Task: estimate the DFT (r2SCAN) result for Mg<sub>2</sub>W<sub>3</sub>O<sub>8</sub> in P6<sub>3</sub>mc, #186.
Answer: formation energy -2.42 eV/atom

Q: What does DFT (r2SCAN) give for ThMn<sub>7</sub>Pt<sub>23</sub>Au in Amm2, #38?
A: The formation energy is -0.55 eV/atom.